Simulation summary

[DFT (LDA)] NiCO5 (P1) (remark: doubtful: a missing or small moment may come from starting with too little spin, or none): calculated E_LUMO − E_HOMO = 0.000 eV
[rVV10] In3GaTeSe3 (Pmn2_1), neutral selenium-on-gallium antisite defect (Se_Ga), 32-atom cell: calculated E_LUMO − E_HOMO = 0.114 eV
[TASK] Ga6P4AsSb (Pm), neutral phosphorus-on-gallium antisite defect (P_Ga) (site 1 of 6), 24-atom cell: calculated E_LUMO − E_HOMO = 0.000 eV
[MS-B86bl] InGaAlSb3 (Pm), neutral vacancy on the indium sublattice (V_In) (site 2 of 2), 48-atom cell: calculated E_LUMO − E_HOMO = 0.000 eV
[hybrid DFT (HSE06)] Li2InAlSe4 (I-42m), lead incorporated on the indium sublattice (Pb_In), 1 in 4: calculated E_LUMO − E_HOMO = 0.000 eV
[BEEF-vdW] InAl2As2Sb (P3m1), S substituting for As (site 3 of 4), 1 in 12: calculated E_LUMO − E_HOMO = 0.000 eV
[N12-SX] HfPtSi (Pnma), manganese incorporated on the silicon sublattice (Mn_Si), 1 in 8 (remark: doubtful: the moment doesn't fit the electron count, so bands are partly filled on this k-mesh): calculated E_LUMO − E_HOMO = 0.000 eV, net spin magnetic moment per cell = 3.499 μ_B, highest spin moment of any atom = 3.543 μ_B
[DFT-PBEsol] chalcopyrite ZnSnP2, bromine incorporated on the phosphorus sublattice (Br_P), 1 in 16: calculated E_LUMO − E_HOMO = 0.000 eV
[hybrid DFT (HSE06)] MgZn5S5Se (P3m1), bismuth incorporated on the selenium sublattice (Bi_Se), 1 in 4: calculated E_LUMO − E_HOMO = 0.000 eV
[DFT (LDA)] Ga2TeSe (P-6m2): calculated E_LUMO − E_HOMO = 0.049 eV
[DFT-PBEsol] BaCaAg2As2 (P-3m1), zinc incorporated on the silver sublattice (Zn_Ag), 12.5% Zn: calculated E_LUMO − E_HOMO = 0.000 eV
[TASK] Mg2SiO4 (Cmc2_1), palladium incorporated on the magnesium sublattice (Pd_Mg) (4-fold site), 1 in 12: calculated E_LUMO − E_HOMO = 2.171 eV
[hybrid DFT (HSE06)] Zn8SeTe7 (P3m1), aluminum incorporated on the zinc sublattice (Al_Zn) (site 5 of 8), 1 in 24: calculated E_LUMO − E_HOMO = 0.000 eV
[hybrid DFT (HSE06)] Sn8Ge2S9Se (P1), neutral tin-on-germanium antisite defect (Sn_Ge) (next to 5 S and 1 Se), 40-atom cell (remark: doubtful: the k-points may have missed a band edge, or a crossing of bands): calculated E_LUMO − E_HOMO = 0.148 eV
[DFT-PBEsol] Y2NiF8 (C2/m), neutral F vacancy (next to 1 Ni and 1 Y), 33-atom cell: calculated E_LUMO − E_HOMO = 0.000 eV
[TM] γ-Ni2SiO4: calculated E_LUMO − E_HOMO = 0.000 eV